DFT results

SrRhPb (#12) / DFT (r2SCAN) / Drude plasma energy ħΩ_p 3.32 eV / Fermi velocity vF (rms) 4.94 ×10⁵ m/s / resistivity–mean free path product (ρλ) 23.5 ×10⁻¹⁶ Ω m² / minimum plasma energy ħω_p 1.82 eV / maximum plasma energy ħω_p 4.82 eV / resistivity × MFP along the best axis 11.9 ×10⁻¹⁶ Ω m²
YAgAl3 (#107) / DFT (r2SCAN) / Drude plasma energy ħΩ_p 3.94 eV / Fermi velocity vF (rms) 7.77 ×10⁵ m/s / resistivity–mean free path product (ρλ) 26.2 ×10⁻¹⁶ Ω m² / minimum plasma energy ħω_p 2.47 eV / maximum plasma energy ħω_p 4.50 eV / resistivity × MFP along the best axis 20.5 ×10⁻¹⁶ Ω m²
BiNi4O8 (#148) / r2SCAN+U / Drude plasma energy ħΩ_p 0.65 eV / Fermi velocity vF (rms) 1.72 ×10⁵ m/s / resistivity–mean free path product (ρλ) 283 ×10⁻¹⁶ Ω m² / minimum plasma energy ħω_p 0.64 eV / maximum plasma energy ħω_p 0.65 eV / resistivity × MFP along the best axis 276 ×10⁻¹⁶ Ω m²
IrZn4 (I4/m) / DFT (r2SCAN) / Drude plasma energy ħΩ_p 5.14 eV / Fermi velocity vF (rms) 6.71 ×10⁵ m/s / resistivity–mean free path product (ρλ) 12.9 ×10⁻¹⁶ Ω m² / minimum plasma energy ħω_p 4.86 eV / maximum plasma energy ħω_p 5.66 eV / resistivity × MFP along the best axis 11.7 ×10⁻¹⁶ Ω m²
CuAu4Al3 (#139) / DFT (r2SCAN) / Drude plasma energy ħΩ_p 7.12 eV / Fermi velocity vF (rms) 12.0 ×10⁵ m/s / resistivity–mean free path product (ρλ) 12.3 ×10⁻¹⁶ Ω m² / minimum plasma energy ħω_p 5.75 eV / maximum plasma energy ħω_p 7.72 eV / resistivity × MFP along the best axis 10.9 ×10⁻¹⁶ Ω m²
La2Rh5Cu2In (#127) / DFT (r2SCAN) / Drude plasma energy ħΩ_p 2.73 eV / Fermi velocity vF (rms) 2.44 ×10⁵ m/s / resistivity–mean free path product (ρλ) 19.4 ×10⁻¹⁶ Ω m² / minimum plasma energy ħω_p 2.34 eV / maximum plasma energy ħω_p 3.39 eV / resistivity × MFP along the best axis 13.5 ×10⁻¹⁶ Ω m²
CrMn2CuN (P-4m2) / DFT (r2SCAN) / Drude plasma energy ħΩ_p 2.98 eV / Fermi velocity vF (rms) 3.53 ×10⁵ m/s / resistivity–mean free path product (ρλ) 20.3 ×10⁻¹⁶ Ω m² / minimum plasma energy ħω_p 1.78 eV / maximum plasma energy ħω_p 3.43 eV / resistivity × MFP along the best axis 15.6 ×10⁻¹⁶ Ω m²
YMn3Ni2 (#65) / DFT (r2SCAN) / Drude plasma energy ħΩ_p 2.63 eV / Fermi velocity vF (rms) 2.65 ×10⁵ m/s / resistivity–mean free path product (ρλ) 21.1 ×10⁻¹⁶ Ω m² / minimum plasma energy ħω_p 2.24 eV / maximum plasma energy ħω_p 3.18 eV / resistivity × MFP along the best axis 14.9 ×10⁻¹⁶ Ω m²
Zn3Al (#47) / DFT (r2SCAN) / Drude plasma energy ħΩ_p 10.78 eV / Fermi velocity vF (rms) 15.4 ×10⁵ m/s / resistivity–mean free path product (ρλ) 6.76 ×10⁻¹⁶ Ω m² / minimum plasma energy ħω_p 10.29 eV / maximum plasma energy ħω_p 11.20 eV / resistivity × MFP along the best axis 6.23 ×10⁻¹⁶ Ω m²
RbCu2CrS4 (#40) / DFT (r2SCAN) / Drude plasma energy ħΩ_p 1.07 eV / Fermi velocity vF (rms) 1.85 ×10⁵ m/s / resistivity–mean free path product (ρλ) 85.8 ×10⁻¹⁶ Ω m² / minimum plasma energy ħω_p 0.38 eV / maximum plasma energy ħω_p 1.61 eV / resistivity × MFP along the best axis 43.6 ×10⁻¹⁶ Ω m²
TaNbSn (#107) / DFT (r2SCAN) / Drude plasma energy ħΩ_p 4.10 eV / Fermi velocity vF (rms) 5.73 ×10⁵ m/s / resistivity–mean free path product (ρλ) 17.9 ×10⁻¹⁶ Ω m² / minimum plasma energy ħω_p 3.91 eV / maximum plasma energy ħω_p 4.45 eV / resistivity × MFP along the best axis 15.4 ×10⁻¹⁶ Ω m²
La7Co2Zn2 (#65) / DFT (r2SCAN) / Drude plasma energy ħΩ_p 2.92 eV / Fermi velocity vF (rms) 2.87 ×10⁵ m/s / resistivity–mean free path product (ρλ) 18.0 ×10⁻¹⁶ Ω m² / minimum plasma energy ħω_p 2.65 eV / maximum plasma energy ħω_p 3.10 eV / resistivity × MFP along the best axis 15.4 ×10⁻¹⁶ Ω m²
Mg3CuSi2 (#62) / DFT (r2SCAN) / Drude plasma energy ħΩ_p 3.51 eV / Fermi velocity vF (rms) 4.95 ×10⁵ m/s / resistivity–mean free path product (ρλ) 20.8 ×10⁻¹⁶ Ω m² / minimum plasma energy ħω_p 2.87 eV / maximum plasma energy ħω_p 4.36 eV / resistivity × MFP along the best axis 15.1 ×10⁻¹⁶ Ω m²
SrPdInGa (R3m) / DFT (r2SCAN) / Drude plasma energy ħΩ_p 5.23 eV / Fermi velocity vF (rms) 6.90 ×10⁵ m/s / resistivity–mean free path product (ρλ) 13.4 ×10⁻¹⁶ Ω m² / minimum plasma energy ħω_p 3.99 eV / maximum plasma energy ħω_p 5.75 eV / resistivity × MFP along the best axis 11.9 ×10⁻¹⁶ Ω m²
YGeSb (Cmcm) / DFT (r2SCAN) / Drude plasma energy ħΩ_p 5.12 eV / Fermi velocity vF (rms) 9.79 ×10⁵ m/s / resistivity–mean free path product (ρλ) 20.3 ×10⁻¹⁶ Ω m² / minimum plasma energy ħω_p 2.11 eV / maximum plasma energy ħω_p 6.50 eV / resistivity × MFP along the best axis 14.1 ×10⁻¹⁶ Ω m²
La4Pt3Au (#25) / DFT (r2SCAN) / Drude plasma energy ħΩ_p 4.62 eV / Fermi velocity vF (rms) 5.21 ×10⁵ m/s / resistivity–mean free path product (ρλ) 12.7 ×10⁻¹⁶ Ω m² / minimum plasma energy ħω_p 3.62 eV / maximum plasma energy ħω_p 5.53 eV / resistivity × MFP along the best axis 9.05 ×10⁻¹⁶ Ω m²
Ca2NiSn3 (#69) / DFT (r2SCAN) / Drude plasma energy ħΩ_p 3.08 eV / Fermi velocity vF (rms) 4.64 ×10⁵ m/s / resistivity–mean free path product (ρλ) 25.9 ×10⁻¹⁶ Ω m² / minimum plasma energy ħω_p 2.80 eV / maximum plasma energy ħω_p 3.25 eV / resistivity × MFP along the best axis 23.2 ×10⁻¹⁶ Ω m²
Pd9Bi2Sb (#123) / DFT (r2SCAN) / Drude plasma energy ħΩ_p 4.01 eV / Fermi velocity vF (rms) 3.23 ×10⁵ m/s / resistivity–mean free path product (ρλ) 11.7 ×10⁻¹⁶ Ω m² / minimum plasma energy ħω_p 3.75 eV / maximum plasma energy ħω_p 4.14 eV / resistivity × MFP along the best axis 11.1 ×10⁻¹⁶ Ω m²
Ag5OF5 (#12) / DFT (r2SCAN) / Drude plasma energy ħΩ_p 0.84 eV / Fermi velocity vF (rms) 1.06 ×10⁵ m/s / resistivity–mean free path product (ρλ) 80.5 ×10⁻¹⁶ Ω m² / minimum plasma energy ħω_p 0.46 eV / maximum plasma energy ħω_p 1.18 eV / resistivity × MFP along the best axis 46.5 ×10⁻¹⁶ Ω m²
Tl3AgMn2Cl9 (#164) / r2SCAN+U+rVV10 / Drude plasma energy ħΩ_p 1.73 eV / Fermi velocity vF (rms) 4.69 ×10⁵ m/s / resistivity–mean free path product (ρλ) 80.7 ×10⁻¹⁶ Ω m² / minimum plasma energy ħω_p 1.71 eV / maximum plasma energy ħω_p 1.76 eV / resistivity × MFP along the best axis 75.0 ×10⁻¹⁶ Ω m²
YMgAu4 (#12) / DFT (r2SCAN) / Drude plasma energy ħΩ_p 5.63 eV / Fermi velocity vF (rms) 8.04 ×10⁵ m/s / resistivity–mean free path product (ρλ) 13.0 ×10⁻¹⁶ Ω m² / minimum plasma energy ħω_p 5.27 eV / maximum plasma energy ħω_p 6.09 eV / resistivity × MFP along the best axis 10.9 ×10⁻¹⁶ Ω m²
Y2CoSe (#63) / DFT (r2SCAN) / Drude plasma energy ħΩ_p 2.12 eV / Fermi velocity vF (rms) 3.17 ×10⁵ m/s / resistivity–mean free path product (ρλ) 39.0 ×10⁻¹⁶ Ω m² / minimum plasma energy ħω_p 1.02 eV / maximum plasma energy ħω_p 2.87 eV / resistivity × MFP along the best axis 23.2 ×10⁻¹⁶ Ω m²
Ba2Ga3Al4Ge (P-4m2) / DFT (r2SCAN) / Drude plasma energy ħΩ_p 4.50 eV / Fermi velocity vF (rms) 8.63 ×10⁵ m/s / resistivity–mean free path product (ρλ) 23.2 ×10⁻¹⁶ Ω m² / minimum plasma energy ħω_p 1.72 eV / maximum plasma energy ħω_p 5.37 eV / resistivity × MFP along the best axis 16.8 ×10⁻¹⁶ Ω m²
Rh2ZnGa (#123) / DFT (r2SCAN) / Drude plasma energy ħΩ_p 5.79 eV / Fermi velocity vF (rms) 7.89 ×10⁵ m/s / resistivity–mean free path product (ρλ) 12.1 ×10⁻¹⁶ Ω m² / minimum plasma energy ħω_p 5.72 eV / maximum plasma energy ħω_p 5.92 eV / resistivity × MFP along the best axis 11.6 ×10⁻¹⁶ Ω m²